When the point defect $\mathrm{In_{Ga}}$ in tetragonal La$_3$Ga$_4$Cl (I4/mcm, #140) (site fraction 1/16) is calculated with r2SCAN, the near-Fermi-level density of states (DOS, window half-width ≈ 0.4 eV) is 0.351 states/eV per atom.
We ran HSE06 on Al substituting for Zn in BeZnS2 (Pna21) (1 in 8) and found that its energy of substitution is 2.02 eV.
We ran r2SCAN on monoclinic Ga$_4$Al$_2$AsSb$_5$(100) (C2, #5) (6.4 Å thick) and found that its calculated direct band gap is 0.325 eV.
When tetragonal NbPt$_{12}$Zn$_3$ (P4/mmm, #123) is calculated with r2SCAN, the near-Fermi-level density of states (DOS, window half-width ≈ 0.4 eV) is 0.634 states/eV per atom.
When tetragonal ordered Ti$_2$Ge$_{0.5}$Si$_{0.5}$ (P4/mcc, #124) is calculated with LDA, the near-Fermi-level density of states (DOS, window half-width ≈ 0.4 eV) is 0.682 states/eV per atom.
We ran HISS on the (101) surface of Pt4NiAg (P4/mmm) (8.0 Å film) and found that its calculated band gap E$_g$ is 0.00 eV.
When monoclinic Cd$_2$HgO$_3$ (Cc, #9) is calculated with SevenNet-0+D3(BJ) (machine-learned potential), the V/N is 14.1 Å³ per atom.
We ran r2SCAN on a (110) film of Fe2CuAl3 (about 8 Å thick, with Au for the outermost Cu) and found that its near-Fermi-level density of states (DOS, window half-width ≈ 0.2 eV) is 0.424 states/eV per atom, its spin polarization P close to the Fermi level is -1.55 % and its largest atomic spin magnetic moment is 2.609 μ_B.
We ran r2SCAN+SOC on rhombohedral La$_8$Ir$_3$PdAu$_4$ (R$\bar{3}$m, #166) and found that its near-Fermi-level density of states (DOS, window half-width ≈ 0.4 eV) is 0.564 states/eV per atom.
In the lab, Sr3As2 (phase not stated) shows a formation enthalpy of -147.3 kcal/mol (298 K). When orthorhombic strontium arsenide (Immm, #71) is calculated with PBEsol, the heat of formation is -1.02 eV per atom.
We ran PBEsol on orthorhombic Mg$_2$PtPd$_3$(100) (Cmmm, #65) (8.0 Å thick) and found that its near-Fermi-level density of states (DOS, window half-width ≈ 0.2 eV) is 0.600 states/eV per atom.
We ran PBEsol on orthorhombic NiCuAl (Cmcm, #63) and found that its V/N is 11.6 Å³ per atom.